DFT results

| Compound | Space group | System | Functional | Remark | Work function [eV] |
|---|---|---|---|---|---|
| half-Heusler TiNiGe(110) surface | - | 5.9 Å film | DFT-PBEsol | - | 4.31 |
| ScHfN₂(110) surface | P4/mmm, tetragonal | 4.5 Å film | DFT-PBEsol | - | 2.23 |
| Cu5Ge | C2/m | (100) surface, 3.8 Å film | r2SCAN+SOC | doubtful | 4.12 |
| Hf2PtNiSi2 | R3m | (11-20) surface, 6.3 Å film | r2SCAN+rVV10 | - | 4.23 |
| HfRuPtSi₂(100) surface | I4̄m2, tetragonal | 3.9 Å film | DFT-PBEsol | - | 4.69 |
| Cr₅Al(110) surface | P4/mmm, tetragonal | 8.1 Å film | DFT (r2SCAN) | doubtful | 4.72 |
| KRh₂P₂(100) surface | I4/mmm, tetragonal | 3.9 Å film | MS-B86bl | - | 4.13 |
| L10 FeNi(110) surface | - | 5.2 Å film | DFT-PBEsol | - | 4.76 |